Calculated properties

Calculations on In2O6SnZn (space group No. 146) with MACE-MPA-0 (machine-learned potential) yield a formation energy from the elements of -1.69 eV atom⁻¹.